Calculated properties

At the HSE06 level, the (Ba(Hf) + La(Hf)) complex in monoclinic HfO2 (P2_1/c) (remark: the host may rearrange around Ba_Hf–La_Hf(0)) shows a defect magnetic moment μ in the q = 0 state of 1 μB.